Calculated properties

With DFT-r2SCAN, we obtain for HfRuCuSi2 in I-4m2 (+2.25% biaxial strain in the (001) plane) a DOS within ~0.2 eV of E_F of 0.617 states/eV per atom, a strain energy of 10.52 meV/atom and an average in-plane stress (tensile positive) of 5.229 GPa.

With HSE12, we obtain for NbTi2Si2 in P4/mbm, No. 127 a DOS within ~0.2 eV of E_F of 0.302 states/eV per atom.

With DFT (LDA), we obtain for PtGe2 in Fm-3m a DOS within ~0.2 eV of E_F of 0.436 states/eV per atom and a mean carrier speed at the Fermi energy of 7.159 10⁵ m/s.

Calculations on Al3CuTi4 in P4/mmm, No. 123 with DFT-PBEsol yield a DOS within ~0.2 eV of E_F of 0.809 states/eV per atom, a shear modulus (VRH average) of 71.41 GPa, a Young's modulus (Voigt–Reuss–Hill average) of 180.0 GPa, a single-crystal elastic constant C11 of 198.9 GPa, a single-crystal elastic constant C12 of 77.17 GPa and a single-crystal elastic constant C13 of 97.92 GPa.

With DFT-HSE06, we obtain for Co3La2Ge in R-3m, No. 166 a DOS within ~0.2 eV of E_F of 0.514 states/eV per atom.

Calculations on GaZnCa in P63/mmc, No. 194 with DFT (LDA) yield a DOS within ~0.2 eV of E_F of 0.373 states/eV per atom.

With DFT-r2SCAN, we obtain for SnAu in Cmcm, No. 63 a DOS within ~0.2 eV of E_F of 0.430 states/eV per atom, a mean carrier speed at the Fermi energy of 10.92 10⁵ m/s, an unscreened plasma energy averaged over polarisation directions of 8.863 eV, a ⟨ρλ⟩ (orientational average) of 8.151 10⁻¹⁶ Ω m² and an energy relative to the P63/mmc phase of 50.82 meV/atom.

With vdW-DF-cx, we obtain for RhMo in Cmmm, No. 65 (cell parameters taken from VRh) a DOS within ~0.2 eV of E_F of 0.887 states/eV per atom and a mean carrier speed at the Fermi energy of 3.509 10⁵ m/s.